| Crystal | Space group | System | Theory | Remark | Principal component of A(⁶⁷Zn) with the smallest absolute value [MHz] | ⁶⁷Zn HFC tensor eigenvalue of intermediate magnitude [MHz] | ⁶⁷Zn A-tensor principal value (largest by magnitude) [MHz] |
|---|---|---|---|---|---|---|---|
| wurtzite ZnO | P63mc | Al on Zn's site next to a vacancy of Zn, charge 0, spin 1/2, about C1 symmetry, nucleus: Zn with 4 O at 1.94 to 2.00 Å, 2.0 Å from the atom with the most spin | hybrid DFT (HSE06) | the isotropic part lacks core polarization | -16.5 | -17.3 | -22.1 |